Computed values

## HfZr₃S₈ (Cm)
r²SCAN+D3(BJ) results
Zr–neighbour distance averaged over the 6 closest atoms: 2.561 Å
Hf–neighbour distance averaged over the 6 closest atoms: 2.539 Å

## HfZrNbVN₄ (P1)
DFT (r2SCAN) results
Zr–neighbour distance averaged over the 6 closest atoms: 2.226 Å

## Ti₂Zr₂Se₇Te (Pm)
r²SCAN+rVV10 results
Zr–neighbour distance averaged over the 6 closest atoms: 2.691 Å

## Ba3HfZrO7 (Cmcm)
DFT (r2SCAN) results
Zr–neighbour distance averaged over the 6 closest atoms: 2.106 Å

## ZrNb₂Co₄Ge₄ (Immm)
DFT (r2SCAN) results
Zr–neighbour distance averaged over the 6 closest atoms: 2.728 Å

## Ba₆HfZr₃O₁₄ (Amm2)
DFT (r2SCAN) results
Zr–neighbour distance averaged over the 6 closest atoms: 2.104 Å

## Ba3HfZr2P6 (C2/m)
DFT (r2SCAN) results
Zr–neighbour distance averaged over the 6 closest atoms: 2.710 Å
Hf–neighbour distance averaged over the 6 closest atoms: 2.689 Å

## HfZrTa₄Al₂C₈ (P1)
DFT (r2SCAN) results
Zr–neighbour distance averaged over the 6 closest atoms: 2.270 Å

## ZrMoHfTaC₂N₂ (C2/m)
DFT (r2SCAN) results
Zr–neighbour distance averaged over the 6 closest atoms: 2.268 Å
Mo–neighbour distance averaged over the 6 closest atoms: 2.276 Å

## W₄ZrTiMo₂S₁₆ (Amm2)
r²SCAN+rVV10 results
Zr–neighbour distance averaged over the 6 closest atoms: 2.511 Å

## Hf2ZrS5Te (P1)
HSE06+D3 results
Zr–neighbour distance averaged over the 6 closest atoms: 2.612 Å

## Zr5SSe9 (Cm)
r²SCAN+D3(BJ) results
Zr–neighbour distance averaged over the 6 closest atoms: 2.677 Å